First-principles data

Calculations on Al2 Ni1 Ru1 (Fm3̄m) with r²SCAN+rVV10 yield a DOS within ~0.2 eV of EF of 0.374 states/eV per atom, an average electron speed at the Fermi level of 4.496 10⁵ m/s, an isotropically averaged Drude plasma energy of 4.871 eV and a direction-averaged resistivity scaling figure of merit (ρ0λ) of 13.29 10⁻¹⁶ Ω m². With HSE06 hybrid DFT, we obtain for As1 Ca1 N1 Pt1 (P4/nmm) a DOS within ~0.2 eV of EF of 0.358 states/eV per atom. Calculations on Ge1 Si2 Sn3 (Imm2) with r2SCAN meta-GGA yield a DOS within ~0.2 eV of EF of 0.025 states/eV per atom. With PBEsol+SOC, we obtain for Ni5 Pt1 (P6̄m2) (+0.75% isotropic strain within the (0001) plane) a DOS within ~0.2 eV of EF of 2.008 states/eV per atom, a maximum spin magnetic moment on a single atom of 0.695 Bohr magnetons and a largest magnitude of the atomic orbital moment μL of 0.066 Bohr magnetons. With PBEsol+D3(BJ), we obtain for epsilon1-Cu3Ge (Pmmn) (-0.75% biaxial strain in the (001) plane) a DOS within ~0.2 eV of EF of 0.272 states/eV per atom. With optB86b-vdW, we obtain for Sr2Ni2GaGe (P4mm) a DOS within ~0.2 eV of EF of 0.834 states/eV per atom. With r2SCAN meta-GGA, we obtain for FeNi5 (P-62m) a DOS within ~0.2 eV of EF of 0.914 states/eV per atom, a spin polarization P close to the Fermi level of -68.93 % and a maximum spin magnetic moment on a single atom of 3.133 Bohr magnetons. Calculations on Au1 La1 Pd1 Zn1 (R3m) (in the LaPdCuZn lattice) with DFT-LDA yield a DOS within ~0.2 eV of EF of 0.447 states/eV per atom and an average electron speed at the Fermi level of 5.888 10⁵ m/s. With DFT-LDA, we obtain for CoSn2 (I4/mcm) a DOS within ~0.2 eV of EF of 0.505 states/eV per atom. With HSE06 hybrid DFT, we obtain for As2 Ba1 Hf1 Ru1 (I4̄m2) (in the BaTaRuAs₂ lattice) a DOS within ~0.2 eV of EF of 0.415 states/eV per atom. With WC, we obtain for Ag2 Al1 Li1 (Fm3̄m) (in the YAg₂Al lattice) a DOS within ~0.2 eV of EF of 0.320 states/eV per atom and an average electron speed at the Fermi level of 11.09 10⁵ m/s. With DFT-LDA, we obtain for Mn4 Ni1 Pd3 (P4/mmm) a DOS within ~0.2 eV of EF of 0.506 states/eV per atom, a spin polarization P close to the Fermi level of -41.19 % and a maximum spin magnetic moment on a single atom of 3.877 Bohr magnetons. Calculations on Al2 Mo1 (Pmmn) (in the TiAl₂ lattice) with GGA-PBEsol yield a DOS within ~0.2 eV of EF of 0.573 states/eV per atom, an isotropically averaged Drude plasma energy of 4.864 eV and a direction-averaged resistivity scaling figure of merit (ρ0λ) of 12.24 10⁻¹⁶ Ω m². With GGA-PBEsol, we obtain for Sc2MnAuC (P4/mmm) (remark: not the ground state; doubtful: the cells may be in different spin or electronic states, so their differences needn't come from the stated change) a DOS within ~0.2 eV of EF of 0.863 states/eV per atom and a maximum spin magnetic moment on a single atom of 1.553 Bohr magnetons. Calculations on Au1 La1 Si1 (I4̄m2) with GGA-PBEsol yield a DOS within ~0.2 eV of EF of 0.687 states/eV per atom, a Hill-averaged shear modulus GH of 32.99 GPa, an aggregate Young's modulus Y (VRH) of 89.07 GPa, an elastic constant C11 of 120.1 GPa, an elastic constant C12 of 89.63 GPa and an elastic constant C13 of 74.88 GPa. With r2SCAN meta-GGA, we obtain for Eu1 Ge4 Ir4 Sr1 (Cmmm) a DOS within ~0.2 eV of EF of 0.455 states/eV per atom, a spin polarization P close to the Fermi level of 47.28 %, a Hill-averaged shear modulus GH of 76.82 GPa, an aggregate Young's modulus Y (VRH) of 188.3 GPa, a maximum spin magnetic moment on a single atom of 6.815 Bohr magnetons and a ν_VRH of 0.226. With HSE12s, we obtain for Nb1 Ta1 V3 (Cm) (under 12 GPa) a DOS within ~0.2 eV of EF of 0.945 states/eV per atom. With WC, we obtain for Ba1 Ge2 Ni1 Sn1 (I4mm) a DOS within ~0.2 eV of EF of 0.411 states/eV per atom. With r²SCAN+rVV10, we obtain for 2H-niobium diselenide (P6₃/mmc) (+4.5% isotropic strain within the (0001) plane) a DOS within ~0.2 eV of EF of 1.078 states/eV per atom, a strain energy Es of 50.53 meV atom⁻¹ and a ⟨σ∥⟩ (tension positive) of 7.390 GPa. With OFR2, we obtain for In6 Ir1 (P4/mmm) (+3% isotropic strain within the (110) plane) a DOS within ~0.2 eV of EF of 0.479 states/eV per atom. Calculations on Ca1 Ga2 Ge1 Pd1 (I4mm) with AM05 yield a DOS within ~0.2 eV of EF of 0.325 states/eV per atom. With rev-vdW-DF2, we obtain for ordered ScTe₀.₅Se₀.₅ (R3̄m) a DOS within ~0.2 eV of EF of 0.588 states/eV per atom and an average electron speed at the Fermi level of 3.142 10⁵ m/s. Calculations on N5 Ta4 Ti1 (P6̄m2) with HSE06 hybrid DFT yield a DOS within ~0.2 eV of EF of 0.200 states/eV per atom. With SCAN, we obtain for Na1 Te2 Tl1 (P6̄m2) a DOS within ~0.2 eV of EF of 0.053 states/eV per atom. With HSE06 hybrid DFT, we obtain for PbGe3Si (Imm2) (on the lattice of SnGe3Si) a DOS within ~0.2 eV of EF of 0.017 states/eV per atom. With r2SCAN meta-GGA, we obtain for B4AlSb3As2 (Imm2) (+0.75% uniaxial strain along [001]) a DOS within ~0.2 eV of EF of 0.062 states/eV per atom, a strain energy Es of 0.448 meV atom⁻¹ and a uniaxial stress (+ tensile, − compressive) of 1.086 GPa. Calculations on barium pernitride (BaN₂) (C2/c) with OFR2 yield a DOS within ~0.2 eV of EF of 0.481 states/eV per atom. With DFT-LDA, we obtain for Ni1 Ru1 (P3m1) a DOS within ~0.2 eV of EF of 1.512 states/eV per atom. With GGA-PBEsol, we obtain for Ge1 Rh1 Y2 (Amm2) a DOS within ~0.2 eV of EF of 0.699 states/eV per atom, an average electron speed at the Fermi level of 3.141 10⁵ m/s, a Hill-averaged shear modulus GH of 32.94 GPa, an aggregate Young's modulus Y (VRH) of 88.36 GPa, a ν_VRH of 0.341 and a polycrystalline P-wave velocity of 4.477 km/s. Calculations on Cr1 Zr4 (R3̄m) with r²SCAN+rVV10 yield a DOS within ~0.2 eV of EF of 0.889 states/eV per atom. With rev-vdW-DF2, we obtain for Hf2RuAl3 (R-3m) a DOS within ~0.2 eV of EF of 0.803 states/eV per atom. With DFT-LDA, we obtain for Ba2 In1 Na1 (Fm3̄m) a DOS within ~0.2 eV of EF of 0.955 states/eV per atom and an average electron speed at the Fermi level of 2.905 10⁵ m/s.